{"formula": "Rb2KNbO4", "sg": "I-42m", "xc": "HSE06", "compression modulus [GPa]": 31}
{"formula": "Mn2P", "sg": "P4/nmm", "xc": "SevenNet-l3i5 (machine-learned potential)", "remark": "not the ground state", "compression modulus [GPa]": 179}
{"formula": "ScAl5N6", "sg": "P31m", "xc": "PET-OMAD-S (machine-learned potential)", "compression modulus [GPa]": 186}
{"formula": "ordered CaMg2Te1.5S1.5", "sg": "C2/m", "xc": "PET-OMAD-S (machine-learned potential)", "compression modulus [GPa]": 41}